InMe3 adsorbed on Pt(111), with a quarter layer of O in fcc hollows (2×2), adsorbed without dissociation, 0.94/nm² / r2SCAN+rVV10 (remark: at best metastable, as a reacted form is lower in r2SCAN+rVV10) / d_min(In_ads-Pt_surf) 3.17 angstrom / largest change in In–C bond distance upon adsorption 0.029 angstrom